Relaxed structures from a DFT study of Ru(MeCp)2 adsorbed on Ru(0001) precovered with 10.1 H per nm²

They can include metastable forms and reference structures, such as a clean host or a free molecule. Learned potentials proposed many of the starting structures, and made any amorphous part.

A slab (C12H30Ru101), relaxed in rev-vdW-DF2 with the first 50 atoms held:
143
Lattice="13.5531 0 0 -6.7765 11.7373 0 0 0 27.5" pbc="T T F"
Ru 0 1.565 6
Ru 2.711 1.565 6
Ru 5.421 1.565 6
Ru 8.132 1.565 6
Ru 10.842 1.565 6
Ru -1.355 3.912 6
Ru 1.355 3.912 6
Ru 4.066 3.912 6
Ru 6.777 3.912 6
Ru 9.487 3.912 6
Ru -2.711 6.26 6
Ru 0 6.26 6
Ru 2.711 6.26 6
Ru 5.421 6.26 6
Ru 8.132 6.26 6
Ru -4.066 8.607 6
Ru -1.355 8.607 6
Ru 1.355 8.607 6
Ru 4.066 8.607 6
Ru 6.776 8.607 6
Ru -5.421 10.955 6
Ru -2.711 10.955 6
Ru 0 10.955 6
Ru 2.711 10.955 6
Ru 5.421 10.955 6
Ru 1.355 0.782 8.138
Ru 4.066 0.782 8.138
Ru 6.777 0.782 8.138
Ru 9.487 0.782 8.138
Ru 12.198 0.782 8.138
Ru 0 3.13 8.138
Ru 2.711 3.13 8.138
Ru 5.421 3.13 8.138
Ru 8.132 3.13 8.138
Ru 10.843 3.13 8.138
Ru -1.355 5.477 8.138
Ru 1.355 5.477 8.138
Ru 4.066 5.477 8.138
Ru 6.777 5.477 8.138
Ru 9.487 5.477 8.138
Ru -2.711 7.825 8.138
Ru 0 7.825 8.138
Ru 2.711 7.825 8.138
Ru 5.421 7.825 8.138
Ru 8.132 7.825 8.138
Ru -4.066 10.172 8.138
Ru -1.355 10.172 8.138
Ru 1.355 10.172 8.138
Ru 4.066 10.172 8.138
Ru 6.777 10.172 8.138
Ru -0.001 1.564 10.255
Ru 2.711 1.567 10.255
Ru 5.418 1.567 10.259
Ru 8.134 1.564 10.26
Ru 10.846 1.563 10.255
Ru -1.353 3.912 10.268
Ru 1.36 3.907 10.266
Ru 4.07 3.91 10.268
Ru 6.778 3.91 10.263
Ru 9.49 3.908 10.271
Ru -2.705 6.258 10.273
Ru 0.007 6.258 10.261
Ru 2.71 6.255 10.269
Ru 5.417 6.26 10.266
Ru 8.134 6.262 10.269
Ru -4.063 8.61 10.274
Ru -1.355 8.606 10.269
Ru 1.358 8.608 10.266
Ru 4.066 8.605 10.264
Ru 6.776 8.61 10.269
Ru -5.42 10.947 10.26
Ru -2.711 10.959 10.261
Ru 0.003 10.954 10.267
Ru 2.709 10.952 10.26
Ru 5.421 10.959 10.261
Ru 1.356 0.78 12.338
Ru 4.086 0.783 12.323
Ru 12.194 0.774 12.327
Ru -0.009 3.134 12.342
Ru 5.44 3.139 12.318
Ru 1.355 5.475 12.333
Ru 4.079 5.453 12.338
Ru 6.756 0.819 12.367
Ru 9.489 0.803 12.391
Ru 2.736 3.137 12.352
Ru 8.097 3.13 12.366
Ru 10.852 3.13 12.355
Ru 6.756 5.448 12.363
Ru -1.346 5.465 12.357
Ru 9.489 5.475 12.389
Ru -2.718 7.822 12.394
Ru 0.001 7.802 12.394
Ru 2.71 7.8 12.395
Ru 5.431 7.798 12.391
Ru 8.136 7.823 12.39
Ru -4.073 10.194 12.362
Ru -1.37 10.182 12.392
Ru 1.352 10.174 12.386
Ru 4.087 10.183 12.39
Ru 6.785 10.194 12.362
H 5.397 0.047 13.44
H 8.13 0.034 13.412
H 10.859 0.016 13.432
H 9.487 2.334 13.423
H -2.662 4.657 13.435
H 8.085 4.668 13.433
H -1.339 7.029 13.432
H 1.359 7.023 13.443
H 4.07 7.024 13.425
H 6.762 7.029 13.431
H 9.48 7.043 13.445
H -5.427 9.445 13.425
H -2.716 9.413 13.429
H -0.007 9.391 13.42
H 2.722 9.387 13.413
H 5.426 9.404 13.417
C 1.384 2.119 14.232
H 1.357 0.963 14.265
H -0.821 2.554 14.719
C 0.215 2.895 14.728
H 3.593 2.441 14.767
C 2.578 2.84 14.75
H 3.309 5.788 15.31
C 0.712 4.037 15.456
C 2.141 4.006 15.487
H 0.088 4.817 15.887
H 7.456 10.484 15.881
H -4.325 10.598 15.957
C 3.045 5.037 16.075
H 3.981 4.586 16.433
Ru 1.354 2.188 16.455
C -5.244 10.625 16.561
H 2.558 5.561 16.91
H -5.218 9.763 17.248
C 1.417 0.166 17.327
H 12.749 0.484 17.46
H 3.558 0.733 17.713
C 0.198 0.825 17.711
C 2.501 0.958 17.842
C 0.526 2.005 18.456
C 1.958 2.087 18.537
H -0.182 2.707 18.886
H 2.527 2.865 19.039

A slab (C12H30Ru101), relaxed in rev-vdW-DF2 with the first 50 atoms held:
143
Lattice="13.5531 0 0 -6.7765 11.7373 0 0 0 27.5" pbc="T T F"
Ru 0 1.565 6
Ru 2.711 1.565 6
Ru 5.421 1.565 6
Ru 8.132 1.565 6
Ru 10.842 1.565 6
Ru -1.355 3.912 6
Ru 1.355 3.912 6
Ru 4.066 3.912 6
Ru 6.777 3.912 6
Ru 9.487 3.912 6
Ru -2.711 6.26 6
Ru 0 6.26 6
Ru 2.711 6.26 6
Ru 5.421 6.26 6
Ru 8.132 6.26 6
Ru -4.066 8.607 6
Ru -1.355 8.607 6
Ru 1.355 8.607 6
Ru 4.066 8.607 6
Ru 6.776 8.607 6
Ru -5.421 10.955 6
Ru -2.711 10.955 6
Ru 0 10.955 6
Ru 2.711 10.955 6
Ru 5.421 10.955 6
Ru 1.355 0.782 8.138
Ru 4.066 0.782 8.138
Ru 6.777 0.782 8.138
Ru 9.487 0.782 8.138
Ru 12.198 0.782 8.138
Ru 0 3.13 8.138
Ru 2.711 3.13 8.138
Ru 5.421 3.13 8.138
Ru 8.132 3.13 8.138
Ru 10.843 3.13 8.138
Ru -1.355 5.477 8.138
Ru 1.355 5.477 8.138
Ru 4.066 5.477 8.138
Ru 6.777 5.477 8.138
Ru 9.487 5.477 8.138
Ru -2.711 7.825 8.138
Ru 0 7.825 8.138
Ru 2.711 7.825 8.138
Ru 5.421 7.825 8.138
Ru 8.132 7.825 8.138
Ru -4.066 10.172 8.138
Ru -1.355 10.172 8.138
Ru 1.355 10.172 8.138
Ru 4.066 10.172 8.138
Ru 6.777 10.172 8.138
Ru -0.001 1.563 10.254
Ru 2.711 1.566 10.254
Ru 5.419 1.561 10.252
Ru 8.135 1.566 10.262
Ru 10.848 1.562 10.255
Ru -1.354 3.913 10.268
Ru 1.359 3.909 10.265
Ru 4.07 3.911 10.272
Ru 6.776 3.912 10.271
Ru 9.49 3.907 10.27
Ru -2.703 6.26 10.271
Ru 0.007 6.258 10.262
Ru 2.708 6.257 10.265
Ru 5.417 6.259 10.264
Ru 8.135 6.26 10.265
Ru -4.065 8.61 10.276
Ru -1.355 8.607 10.27
Ru 1.358 8.609 10.265
Ru 4.071 8.604 10.268
Ru 6.776 8.611 10.264
Ru -5.419 10.948 10.259
Ru -2.711 10.958 10.262
Ru 0.003 10.954 10.268
Ru 2.711 10.95 10.262
Ru 5.42 10.96 10.26
Ru 1.358 0.78 12.338
Ru 4.084 0.787 12.324
Ru 12.194 0.775 12.325
Ru -0.01 3.133 12.343
Ru 2.726 3.133 12.348
Ru 5.441 3.111 12.337
Ru 1.356 5.474 12.332
Ru 6.76 0.822 12.365
Ru 9.49 0.804 12.392
Ru 8.109 3.123 12.367
Ru 10.852 3.132 12.354
Ru -1.348 5.466 12.357
Ru 4.073 5.473 12.358
Ru 6.776 5.482 12.365
Ru 9.476 5.484 12.39
Ru -2.719 7.826 12.394
Ru 0.001 7.801 12.395
Ru 2.713 7.806 12.394
Ru 5.458 7.806 12.367
Ru 8.109 7.812 12.365
Ru -4.069 10.191 12.363
Ru -1.37 10.183 12.394
Ru 1.353 10.171 12.385
Ru 4.085 10.182 12.393
Ru 6.785 10.173 12.361
H 5.398 0.047 13.436
H 8.13 0.029 13.41
H 10.861 0.013 13.433
H 9.491 2.333 13.43
H -2.663 4.661 13.43
H 5.392 4.667 13.42
H 8.113 4.704 13.429
H -1.34 7.027 13.432
H 1.361 7.023 13.441
H 4.076 7.029 13.418
H 9.462 7.037 13.437
H -5.44 9.434 13.422
H -2.718 9.412 13.434
H -0.008 9.391 13.42
H 2.723 9.387 13.418
H 5.444 9.397 13.422
C 1.369 2.115 14.233
H 1.355 0.958 14.263
H -0.842 2.521 14.718
C 0.189 2.876 14.727
H 3.574 2.469 14.763
C 2.552 2.849 14.756
H 3.229 5.817 15.328
C 0.671 4.021 15.46
C 2.099 4.01 15.491
H 0.036 4.792 15.893
H 7.465 10.475 15.87
H -4.316 10.594 15.953
C 2.986 5.053 16.086
H 3.934 4.617 16.432
Ru 1.336 2.178 16.455
C -5.238 10.617 16.554
H 2.493 5.555 16.93
H -5.212 9.753 17.238
C 1.417 0.155 17.323
H 12.747 0.456 17.464
H 3.555 0.736 17.702
C 0.195 0.804 17.712
C 2.497 0.954 17.835
C 0.516 1.985 18.458
C 1.948 2.078 18.534
H -0.196 2.681 18.893
H 2.513 2.859 19.036

A slab (C12H30Ru101), relaxed in rev-vdW-DF2 with the first 50 atoms held:
143
Lattice="13.5531 0 0 -6.7765 11.7373 0 0 0 27.5" pbc="T T F"
Ru 0 1.565 6
Ru 2.711 1.565 6
Ru 5.421 1.565 6
Ru 8.132 1.565 6
Ru 10.842 1.565 6
Ru -1.355 3.912 6
Ru 1.355 3.912 6
Ru 4.066 3.912 6
Ru 6.777 3.912 6
Ru 9.487 3.912 6
Ru -2.711 6.26 6
Ru 0 6.26 6
Ru 2.711 6.26 6
Ru 5.421 6.26 6
Ru 8.132 6.26 6
Ru -4.066 8.607 6
Ru -1.355 8.607 6
Ru 1.355 8.607 6
Ru 4.066 8.607 6
Ru 6.776 8.607 6
Ru -5.421 10.955 6
Ru -2.711 10.955 6
Ru 0 10.955 6
Ru 2.711 10.955 6
Ru 5.421 10.955 6
Ru 1.355 0.782 8.138
Ru 4.066 0.782 8.138
Ru 6.777 0.782 8.138
Ru 9.487 0.782 8.138
Ru 12.198 0.782 8.138
Ru 0 3.13 8.138
Ru 2.711 3.13 8.138
Ru 5.421 3.13 8.138
Ru 8.132 3.13 8.138
Ru 10.843 3.13 8.138
Ru -1.355 5.477 8.138
Ru 1.355 5.477 8.138
Ru 4.066 5.477 8.138
Ru 6.777 5.477 8.138
Ru 9.487 5.477 8.138
Ru -2.711 7.825 8.138
Ru 0 7.825 8.138
Ru 2.711 7.825 8.138
Ru 5.421 7.825 8.138
Ru 8.132 7.825 8.138
Ru -4.066 10.172 8.138
Ru -1.355 10.172 8.138
Ru 1.355 10.172 8.138
Ru 4.066 10.172 8.138
Ru 6.777 10.172 8.138
Ru 5.421 1.571 10.246
Ru -0.001 1.567 10.257
Ru 2.714 1.562 10.264
Ru 8.134 1.562 10.261
Ru 10.846 1.561 10.259
Ru -1.353 3.913 10.267
Ru 1.357 3.91 10.267
Ru 4.069 3.911 10.272
Ru 6.776 3.913 10.257
Ru 9.49 3.908 10.273
Ru -2.704 6.257 10.272
Ru 0.006 6.258 10.264
Ru 2.71 6.257 10.268
Ru 5.416 6.261 10.265
Ru 8.134 6.264 10.267
Ru -4.064 8.607 10.264
Ru -1.356 8.607 10.266
Ru 1.36 8.605 10.26
Ru 4.066 8.607 10.264
Ru 6.779 8.611 10.269
Ru -5.417 10.953 10.276
Ru -2.711 10.957 10.258
Ru 0.005 10.957 10.252
Ru 2.709 10.951 10.264
Ru 5.421 10.955 10.264
Ru 12.194 0.769 12.329
Ru 5.429 3.141 12.342
Ru 2.721 3.159 12.347
Ru 1.355 5.48 12.335
Ru 4.079 5.452 12.338
Ru -1.326 10.166 12.337
Ru 1.321 0.788 12.357
Ru 4.108 0.774 12.354
Ru 6.753 0.774 12.359
Ru 9.485 0.804 12.39
Ru -0.007 3.145 12.354
Ru 8.116 3.139 12.356
Ru 10.847 3.133 12.353
Ru 6.759 5.447 12.36
Ru -1.347 5.465 12.355
Ru 9.487 5.477 12.389
Ru -2.693 7.835 12.393
Ru -0.001 7.827 12.367
Ru 2.694 7.814 12.394
Ru 5.429 7.799 12.394
Ru 8.135 7.825 12.39
Ru -4.055 10.194 12.393
Ru 1.311 10.172 12.358
Ru 4.089 10.186 12.392
Ru 6.771 10.183 12.365
H 8.098 0.01 13.422
H 10.852 0.017 13.436
H 9.482 2.333 13.427
H -2.67 4.667 13.432
H 8.081 4.668 13.437
H -4.067 7.047 13.431
H -1.336 7.05 13.428
H 4.069 7.03 13.415
H 6.76 7.026 13.428
H 1.354 7.052 13.44
H -5.413 9.425 13.423
H -2.686 9.401 13.425
H 2.695 9.389 13.398
H 5.417 9.392 13.429
H -3.996 11.726 13.414
H 5.407 1.596 13.457
H 1.091 1.102 14.301
C 1.206 2.237 14.275
H 3.433 2.445 14.767
H -0.97 2.802 14.763
C 2.44 2.896 14.767
C 0.082 3.085 14.757
H 3.325 5.821 15.283
C 2.075 4.097 15.484
C 0.649 4.206 15.465
H 0.073 5.025 15.893
H -5.452 10.567 15.931
H 6.37 10.97 16.015
C 3.038 5.084 16.053
H 3.957 4.588 16.395
Ru 1.198 2.337 16.487
C 7.286 10.849 16.614
H 2.592 5.631 16.895
H 7.123 10.005 17.305
C 0.837 0.357 17.373
H 3.082 0.325 17.465
C 2.15 0.819 17.732
H 12.37 1.25 17.797
C -0.102 1.308 17.904
C 2.023 2.038 18.476
C 0.624 2.34 18.583
H 2.84 2.624 18.89
H 0.192 3.198 19.091

A slab (C12H30Ru101), relaxed in rev-vdW-DF2 with the first 50 atoms held:
143
Lattice="13.5531 0 0 -6.7765 11.7373 0 0 0 27.5" pbc="T T F"
Ru 0 1.565 6
Ru 2.711 1.565 6
Ru 5.421 1.565 6
Ru 8.132 1.565 6
Ru 10.842 1.565 6
Ru -1.355 3.912 6
Ru 1.355 3.912 6
Ru 4.066 3.912 6
Ru 6.777 3.912 6
Ru 9.487 3.912 6
Ru -2.711 6.26 6
Ru 0 6.26 6
Ru 2.711 6.26 6
Ru 5.421 6.26 6
Ru 8.132 6.26 6
Ru -4.066 8.607 6
Ru -1.355 8.607 6
Ru 1.355 8.607 6
Ru 4.066 8.607 6
Ru 6.776 8.607 6
Ru -5.421 10.955 6
Ru -2.711 10.955 6
Ru 0 10.955 6
Ru 2.711 10.955 6
Ru 5.421 10.955 6
Ru 1.355 0.782 8.138
Ru 4.066 0.782 8.138
Ru 6.777 0.782 8.138
Ru 9.487 0.782 8.138
Ru 12.198 0.782 8.138
Ru 0 3.13 8.138
Ru 2.711 3.13 8.138
Ru 5.421 3.13 8.138
Ru 8.132 3.13 8.138
Ru 10.843 3.13 8.138
Ru -1.355 5.477 8.138
Ru 1.355 5.477 8.138
Ru 4.066 5.477 8.138
Ru 6.777 5.477 8.138
Ru 9.487 5.477 8.138
Ru -2.711 7.825 8.138
Ru 0 7.825 8.138
Ru 2.711 7.825 8.138
Ru 5.421 7.825 8.138
Ru 8.132 7.825 8.138
Ru -4.066 10.172 8.138
Ru -1.355 10.172 8.138
Ru 1.355 10.172 8.138
Ru 4.066 10.172 8.138
Ru 6.777 10.172 8.138
Ru 10.845 1.565 10.248
Ru -0.004 1.562 10.26
Ru 2.712 1.566 10.255
Ru 5.419 1.56 10.255
Ru 8.132 1.565 10.257
Ru -1.354 3.91 10.265
Ru 1.357 3.914 10.269
Ru 4.069 3.913 10.274
Ru 6.776 3.91 10.265
Ru 9.491 3.908 10.273
Ru -2.705 6.258 10.273
Ru 0.003 6.256 10.252
Ru 2.705 6.259 10.262
Ru 5.42 6.255 10.258
Ru 8.136 6.26 10.268
Ru -4.065 8.609 10.274
Ru -1.351 8.606 10.273
Ru 1.357 8.61 10.254
Ru 4.066 8.611 10.253
Ru 6.776 8.606 10.267
Ru -5.421 10.951 10.275
Ru -2.709 10.955 10.267
Ru 0.005 10.955 10.271
Ru 2.71 10.955 10.253
Ru 5.419 10.963 10.27
Ru 4.087 0.781 12.326
Ru -0.002 3.149 12.343
Ru 5.435 3.116 12.334
Ru 1.353 5.495 12.34
Ru 2.713 7.832 12.345
Ru 1.389 0.788 12.36
Ru 6.761 0.827 12.366
Ru 9.487 0.78 12.385
Ru 12.182 0.79 12.356
Ru 2.727 3.127 12.359
Ru 8.114 3.122 12.366
Ru 10.859 3.126 12.359
Ru -1.329 5.473 12.355
Ru 4.059 5.485 12.357
Ru 6.759 5.465 12.387
Ru 9.493 5.475 12.393
Ru -2.711 7.82 12.396
Ru 0.023 7.816 12.359
Ru 5.404 7.83 12.355
Ru 8.134 7.826 12.392
Ru 1.376 10.137 12.361
Ru 4.047 10.136 12.361
Ru -4.058 10.182 12.365
Ru -1.368 10.181 12.396
Ru 6.787 10.175 12.392
H 5.41 0.046 13.438
H 8.144 0.011 13.398
H 10.814 0.002 13.414
H 9.491 2.325 13.416
H -2.659 4.659 13.425
H 5.394 4.677 13.432
H 8.112 4.685 13.424
H 2.701 6.271 13.417
H -1.306 7.019 13.424
H 6.749 7.031 13.415
H 9.484 7.037 13.443
H -5.43 9.419 13.435
H -2.703 9.407 13.44
H 0.035 9.371 13.422
H 5.376 9.361 13.43
H 6.724 11.725 13.398
H 1.59 1.058 14.293
C 1.547 2.203 14.271
H -0.682 2.564 14.694
C 0.346 2.933 14.747
H 3.737 2.596 14.829
C 2.707 2.951 14.819
C 0.792 4.081 15.495
H 3.371 5.893 15.482
C 2.221 4.088 15.565
H 0.135 4.835 15.924
H -5.67 10.475 15.869
H -3.92 10.767 15.999
C 3.081 5.121 16.215
Ru 1.461 2.234 16.486
H 4.006 4.673 16.606
C -4.856 10.697 16.574
H 2.549 5.615 17.039
C 1.652 0.213 17.343
H -4.763 9.837 17.258
H 12.961 0.332 17.356
C 0.362 0.756 17.665
H 3.712 0.958 17.854
C 2.634 1.089 17.924
C 0.543 1.951 18.436
C 1.956 2.157 18.597
H -0.247 2.583 18.832
H 2.426 2.975 19.137

A slab (C12H30Ru101), relaxed in rev-vdW-DF2 with the first 50 atoms held:
143
Lattice="13.5531 0 0 -6.7765 11.7373 0 0 0 27.5" pbc="T T F"
Ru 0 1.565 6
Ru 2.711 1.565 6
Ru 5.421 1.565 6
Ru 8.132 1.565 6
Ru 10.842 1.565 6
Ru -1.355 3.912 6
Ru 1.355 3.912 6
Ru 4.066 3.912 6
Ru 6.777 3.912 6
Ru 9.487 3.912 6
Ru -2.711 6.26 6
Ru 0 6.26 6
Ru 2.711 6.26 6
Ru 5.421 6.26 6
Ru 8.132 6.26 6
Ru -4.066 8.607 6
Ru -1.355 8.607 6
Ru 1.355 8.607 6
Ru 4.066 8.607 6
Ru 6.776 8.607 6
Ru -5.421 10.955 6
Ru -2.711 10.955 6
Ru 0 10.955 6
Ru 2.711 10.955 6
Ru 5.421 10.955 6
Ru 1.355 0.782 8.138
Ru 4.066 0.782 8.138
Ru 6.777 0.782 8.138
Ru 9.487 0.782 8.138
Ru 12.198 0.782 8.138
Ru 0 3.13 8.138
Ru 2.711 3.13 8.138
Ru 5.421 3.13 8.138
Ru 8.132 3.13 8.138
Ru 10.843 3.13 8.138
Ru -1.355 5.477 8.138
Ru 1.355 5.477 8.138
Ru 4.066 5.477 8.138
Ru 6.777 5.477 8.138
Ru 9.487 5.477 8.138
Ru -2.711 7.825 8.138
Ru 0 7.825 8.138
Ru 2.711 7.825 8.138
Ru 5.421 7.825 8.138
Ru 8.132 7.825 8.138
Ru -4.066 10.172 8.138
Ru -1.355 10.172 8.138
Ru 1.355 10.172 8.138
Ru 4.066 10.172 8.138
Ru 6.777 10.172 8.138
Ru -0.006 1.57 10.254
Ru 2.71 1.561 10.258
Ru 5.425 1.564 10.264
Ru 8.136 1.567 10.262
Ru 10.845 1.558 10.27
Ru -1.352 3.912 10.262
Ru 1.365 3.91 10.254
Ru 4.064 3.913 10.27
Ru 6.775 3.913 10.268
Ru 9.491 3.91 10.259
Ru -2.711 6.256 10.27
Ru -0.002 6.261 10.26
Ru 2.708 6.261 10.265
Ru 5.426 6.254 10.256
Ru 8.136 6.264 10.265
Ru -4.068 8.608 10.271
Ru -1.354 8.607 10.263
Ru 1.361 8.608 10.27
Ru 4.071 8.602 10.262
Ru 6.77 8.607 10.261
Ru -5.418 10.957 10.256
Ru -2.714 10.956 10.28
Ru 0.001 10.95 10.258
Ru 2.713 10.955 10.258
Ru 5.432 10.951 10.269
Ru 1.341 0.792 12.335
Ru 0.022 3.131 12.338
Ru 2.71 3.106 12.343
Ru 6.792 5.484 12.341
Ru 5.423 7.8 12.338
Ru 6.804 10.168 12.344
Ru 4.048 0.822 12.368
Ru 6.79 0.775 12.366
Ru 9.459 0.769 12.366
Ru 12.24 0.782 12.367
Ru 5.417 3.133 12.367
Ru 8.13 3.132 12.363
Ru 10.853 3.147 12.394
Ru -1.334 5.468 12.364
Ru 1.349 5.454 12.362
Ru 4.08 5.498 12.369
Ru 9.45 5.472 12.366
Ru -2.724 7.83 12.389
Ru 0.004 7.801 12.393
Ru 2.736 7.81 12.367
Ru 8.103 7.817 12.352
Ru -4.088 10.174 12.365
Ru -1.338 10.181 12.392
Ru 1.357 10.201 12.366
Ru 4.068 10.17 12.393
H 5.425 0.013 13.418
H 2.669 0.068 13.418
H -1.315 2.348 13.422
H 6.776 2.344 13.419
H 9.484 2.36 13.415
H 2.691 4.675 13.409
H 5.423 4.726 13.425
H 10.846 4.675 13.423
H -1.341 7.031 13.43
H 1.362 7.015 13.42
H 9.475 7.042 13.402
H -2.709 9.384 13.409
H 0.007 9.402 13.421
H 2.729 9.405 13.421
H 5.412 9.378 13.402
H 4.077 11.719 13.409
H 7.21 10.319 15.041
H 9.151 5.451 15.255
H 6.596 7.67 15.254
C 7.889 9.521 15.351
C 7.563 8.123 15.469
C -4.3 9.69 15.771
H -3.748 10.627 15.79
C 8.716 7.425 15.979
C 8.828 5.952 16.188
C -3.797 8.402 16.151
H 7.861 5.513 16.473
H -2.787 8.191 16.498
H 9.566 5.711 16.967
Ru 8.069 8.922 17.442
H 6.024 10.777 18.445
H 5.529 8.121 18.672
C 6.73 10.022 18.781
C 6.47 8.618 18.898
H 7.164 5.895 19.07
C -5.466 10.253 19.177
H -4.961 11.215 19.202
C 7.662 7.967 19.37
C -4.893 8.989 19.539
H 8.846 6.181 19.574
C 7.808 6.518 19.706
H -3.877 8.825 19.89
H 7.525 6.329 20.755

A slab (C12H30Ru101), relaxed in rev-vdW-DF2 with the first 50 atoms held:
143
Lattice="13.5531 0 0 -6.7765 11.7373 0 0 0 27.5" pbc="T T F"
Ru 0 1.565 6
Ru 2.711 1.565 6
Ru 5.421 1.565 6
Ru 8.132 1.565 6
Ru 10.842 1.565 6
Ru -1.355 3.912 6
Ru 1.355 3.912 6
Ru 4.066 3.912 6
Ru 6.776 3.912 6
Ru 9.487 3.912 6
Ru -2.711 6.26 6
Ru 0 6.26 6
Ru 2.711 6.26 6
Ru 5.421 6.26 6
Ru 8.132 6.26 6
Ru -4.066 8.607 6
Ru -1.355 8.607 6
Ru 1.355 8.607 6
Ru 4.066 8.607 6
Ru 6.776 8.607 6
Ru -5.421 10.955 6
Ru -2.711 10.955 6
Ru 0 10.955 6
Ru 2.711 10.955 6
Ru 5.421 10.955 6
Ru 1.355 0.782 8.138
Ru 4.066 0.782 8.138
Ru 6.776 0.782 8.138
Ru 9.487 0.782 8.138
Ru 12.198 0.782 8.138
Ru 0 3.13 8.138
Ru 2.711 3.13 8.138
Ru 5.421 3.13 8.138
Ru 8.132 3.13 8.138
Ru 10.842 3.13 8.138
Ru -1.355 5.477 8.138
Ru 1.355 5.477 8.138
Ru 4.066 5.477 8.138
Ru 6.776 5.477 8.138
Ru 9.487 5.477 8.138
Ru -2.711 7.825 8.138
Ru 0 7.825 8.138
Ru 2.711 7.825 8.138
Ru 5.421 7.825 8.138
Ru 8.132 7.825 8.138
Ru -4.066 10.172 8.138
Ru -1.355 10.172 8.138
Ru 1.355 10.172 8.138
Ru 4.066 10.172 8.138
Ru 6.776 10.172 8.138
Ru -0.006 1.569 10.254
Ru 2.71 1.561 10.258
Ru 5.425 1.564 10.264
Ru 8.136 1.567 10.262
Ru 10.845 1.557 10.27
Ru -1.352 3.912 10.262
Ru 1.365 3.91 10.254
Ru 4.064 3.913 10.27
Ru 6.775 3.913 10.268
Ru 9.491 3.91 10.26
Ru -2.711 6.256 10.27
Ru -0.002 6.261 10.26
Ru 2.708 6.26 10.265
Ru 5.425 6.254 10.256
Ru 8.136 6.264 10.265
Ru -4.068 8.607 10.272
Ru -1.354 8.607 10.264
Ru 1.361 8.608 10.27
Ru 4.071 8.601 10.262
Ru 6.77 8.607 10.262
Ru -5.418 10.957 10.257
Ru -2.714 10.956 10.28
Ru 0 10.95 10.259
Ru 2.713 10.955 10.258
Ru 5.432 10.951 10.27
Ru 1.34 0.792 12.335
Ru 0.021 3.13 12.338
Ru 2.71 3.106 12.343
Ru 6.792 5.484 12.341
Ru 5.421 7.8 12.338
Ru 6.804 10.167 12.345
Ru 4.049 0.822 12.368
Ru 6.79 0.775 12.366
Ru 9.459 0.768 12.366
Ru 12.24 0.782 12.367
Ru 5.416 3.132 12.367
Ru 8.13 3.132 12.363
Ru 10.853 3.147 12.395
Ru -1.335 5.467 12.364
Ru 1.349 5.454 12.362
Ru 4.079 5.498 12.369
Ru 9.45 5.472 12.366
Ru -2.724 7.83 12.39
Ru 0.004 7.801 12.393
Ru 2.735 7.81 12.367
Ru 8.102 7.816 12.352
Ru -4.088 10.174 12.365
Ru -1.339 10.181 12.393
Ru 1.357 10.201 12.366
Ru 4.067 10.17 12.393
H 5.425 0.013 13.418
H 2.67 0.071 13.417
H -1.315 2.348 13.423
H 6.776 2.343 13.419
H 9.484 2.36 13.415
H 2.691 4.675 13.408
H 5.422 4.726 13.424
H 10.843 4.675 13.424
H -1.342 7.032 13.431
H 1.361 7.014 13.42
H 9.474 7.041 13.404
H -2.71 9.383 13.412
H 0.007 9.402 13.421
H 2.728 9.405 13.422
H 5.407 9.376 13.4
H 4.077 11.719 13.409
H 7.151 10.326 15.007
H 6.6 7.664 15.246
H 9.226 5.508 15.321
C 7.846 9.549 15.332
C 7.553 8.144 15.466
C -4.353 9.757 15.766
H -3.826 10.707 15.78
C 8.717 7.482 15.999
C 8.866 6.016 16.234
C -3.823 8.488 16.171
H 7.904 5.555 16.505
H -2.813 8.306 16.533
H 9.59 5.811 17.036
Ru 8.014 8.983 17.434
H 5.924 10.815 18.389
H 5.471 8.153 18.639
C 6.638 10.075 18.742
C 6.401 8.668 18.872
H 7.137 5.958 19.087
C -5.567 10.333 19.154
H -5.078 11.304 19.174
C 7.597 8.042 19.367
C -4.978 9.083 19.537
H 8.809 6.28 19.604
C 7.764 6.6 19.721
H -3.964 8.94 19.904
H 7.474 6.419 20.769
